First-principles data

Compound  Symmetry  Case  Theory  Surface energy [J/m²]
(111) Br6K2V surface  No. 225  11.7 Å thick film  r2SCAN+D3(BJ)-ATM  0.12